r2SCAN+SOC run on Ti2MgO5 (space group C2/c), n-type carriers finished: absolute Seebeck coefficient S(T = 300 K) at doping level N = 1e+18 cm⁻³ = -703 uV/K, absolute Seebeck coefficient S(T = 300 K) at doping level N = 1e+19 cm⁻³ = -505 uV/K, absolute Seebeck coefficient S(T = 300 K) at doping level N = 1e+20 cm⁻³ = -310 uV/K, absolute Seebeck coefficient S(T = 300 K) at doping level N = 1e+21 cm⁻³ = -134 uV/K
DFT (r2SCAN) run on Mo2Sr3N6 (space group Imm2), at 300 K finished: phonon frequency below which 50% of the heat is carried = 60 1/cm, phonon frequency below which 90% of the heat is carried = 200 1/cm
DFT (r2SCAN) run on BaZn2Si2O7 (space group Cmcm), at 600 K finished: phonon frequency below which 50% of the heat is carried for a grain size of 100 nm = 53 1/cm, phonon frequency below which 90% of the heat is carried for a grain size of 100 nm = 175 1/cm
DFT (r2SCAN) run on Ga2O5P (space group P-1) finished: average vibrational frequency of the gallium atoms = 211 1/cm, average vibrational frequency of the phosphorus atoms = 649 1/cm, average vibrational frequency of the oxygen atoms = 523 1/cm
DFT (r2SCAN) run on La5Ge3 (space group P63/mcm) (remark: has imaginary modes) finished: minimum phonon frequency (negative if imaginary) = -37 1/cm, max. phonon frequency = 155 1/cm
DFT (r2SCAN) run on Cd4TeSe3 (space group P-43m), XPS Se 3d signal, reference: 2H-NbSe2, in space group 194 finished: binding energy below the valence band edge = 53.19 eV, core-level ΔEb = 0.09 eV, ΔBE (initial-state contribution) = -0.50 eV, core-hole screening contribution to the binding energy shift = 0.59 eV
r2SCAN+rVV10 run on Ga4SbAs3 (space group P-43m) finished: pressure coefficient of the highest-frequency mode = 4.5 cm-1/GPa, γi of the highest-frequency mode = 1.22, lowest mode Grüneisen constant from 50 cm-1 upwards = -1.3, B0 = 69 GPa
r2SCAN+rVV10 run on PbFCl-type CaHBr finished: lattice vibrational free energy at 50 K = 76 meV/atom, lattice vibrational free energy at 100 K = 73 meV/atom, lattice vibrational free energy at 200 K = 58 meV/atom, lattice vibrational free energy at 298 K = 35 meV/atom, lattice vibrational free energy at 600 K = -69 meV/atom, lattice vibrational free energy at 1000 K = -258 meV/atom
hybrid DFT (HSE06) run on ScYO3 (space group R-3) finished: high-frequency dielectric constant = 3.86, optical index n = 1.96, refractive index anisotropy (Δn) = 0.054, below-gap reflectance = 0.106, αel = 7.59 Å³ per formula unit
r2SCAN+rVV10 run on YInS3 (space group P21/m) finished: average vibrational frequency of the yttrium atoms = 145 1/cm, average vibrational frequency of the indium atoms = 117 1/cm, average vibrational frequency of the sulfur atoms = 230 1/cm
r2SCAN+rVV10 and r2SCAN run on As2SO6 (space group P21212) (remark: signs depend on the cell's orientation) finished: piezoelectric constant e14 = 0.05 C/m2, piezoelectric constant e25 = -0.12 C/m2, piezoelectric constant e36 = -0.14 C/m2
r2SCAN+SOC run on Bi2YLi3 (space group P-3m1) (remark: The undoped crystal's own electrons and holes change the coefficient by 10 μV/K or more up to 10²⁰ per cm³ at 300 K, up to 10²⁰ at 600 K and up to 10²⁰ at 900 K, and the second set's often at heavier doping and lower temperature too. Those values, of which some even have their sign reversed, hang on the overlap, and on giving electrons and holes the same relaxation time. r2SCAN can close a real gap. HSE06 gives these bands no gap) finished: ni at 300 K = 1.5e+20 cm⁻³, ni at 600 K = 1.8e+20 cm⁻³, ni at 900 K = 2.2e+20 cm⁻³
DFT (r2SCAN) run on AlInMnS4 (space group I-4), at 600 K finished: phonon frequency below which 50% of the heat is carried for a grain size of 100 nm = 48 1/cm, phonon frequency below which 90% of the heat is carried for a grain size of 100 nm = 98 1/cm
DFT (r2SCAN) run on Lu2Ge2O7 (space group P41212) finished: stiffness coefficient c11 = 286 GPa, stiffness coefficient c12 = 93.7 GPa, stiffness coefficient c13 = 90.7 GPa, stiffness coefficient c33 = 296 GPa, stiffness coefficient c44 = 51.1 GPa, stiffness coefficient c66 = 60.5 GPa
r2SCAN+rVV10 run on As2P (space group C2/m), at 600 K finished: median vg of heat-carrying phonons along the direction of lowest κ = 1.1 km/s, median relaxation time τ of the heat carriers in the most thermally resistive direction = 16 ps
r2SCAN+U run on MnZn2F6 (space group R3) finished: ferroelectric switching barrier (upper bound) = 172 meV/atom, upper bound to the double-well depth of the polar distortion = 172 meV/atom, upper limit of the intrinsic coercive field = 98.1 MV/cm, E_nonpolar − E_polar = 172 meV/atom